Task: estimate the r²SCAN result for Fe₂Sr₂OSe₂F₂ (#139) (at 300 K).
Answer: lattice contribution to the thermal conductivity along a within one grain of size 100 nm 3.9 W/m·K, κ_L ∥ b (within one 100 nm grain) 3.9 W/m·K and c-axis lattice thermal conductivity of a single 100 nm grain 1.5 W/m·K

Task: estimate the r²SCAN result for monoclinic Cu₂SiS₃ (#9).
Answer: vibrational free energy F_vib at T = 50 K 45 meV atom⁻¹, vibrational free energy F_vib at T = 100 K 42 meV atom⁻¹, vibrational free energy F_vib at T = 200 K 27 meV atom⁻¹, vibrational free energy F_vib at T = 298 K 2 meV atom⁻¹, vibrational free energy F_vib at T = 600 K -112 meV atom⁻¹ and vibrational free energy F_vib at T = 1000 K -323 meV atom⁻¹